At the r2SCAN+rVV10 level, Ta2CoAl4 in Cm shows a net magnetization of 0.2 μ_B/atom.